Calculated properties

NaAg₄Cl₅ (I4/mmm, No. 139), (100) surface plane, 3.9 Å thick film | r2SCAN | electron affinity 3.76 eV
In3Al2P5 (C2), (100) surface, 13.5 Å film | MS0 | electron affinity 4.04 eV
SrTlO₂Br (P2₁/m, No. 11), (010) surface plane, 6.5 Å thick film | TASK | electron affinity 2.20 eV
Sr₂NF, (001)-oriented film, thickness of about 13 Å, with substitution of the outermost F by Cl | PBEsol | electron affinity 1.99 eV
Al₂CS (I4̄2d, No. 122), (110) surface plane, 7.1 Å thick film | HISS | electron affinity 3.29 eV
Zr₃S₂Se₄ (C2/m, No. 12), 2D sheet, 2-layer | LDA | electron affinity 5.49 eV
La₂PbI₂ (R3̄m, No. 166), 2D sheet, number of layers: 1 | HSEsol | electron affinity 4.07 eV
triclinic CuWO₄, (100) surface plane, 4.6 Å thick film | PBEsol (remark: not the ground state) | electron affinity 4.97 eV
Pb3SSeTe (C2/m), (100) surface, 13.0 Å film | PBEsol | electron affinity 3.92 eV
Bi2SSe2 (Pnma), (001) surface, 5.8 Å film | HSE06 | electron affinity 4.26 eV
Sr2SeBr2, Cl substituting for Br in a sheet, 1 in 14 | HSE03 (remark: doubtful: the step to a band edge, which was taken from another method's bands, may not hold here) | electron affinity 3.16 eV
CsTl₂NbTe₄ (I4̄2m, No. 121), (100) surface plane, 8.2 Å thick film | r2SCAN | electron affinity 3.77 eV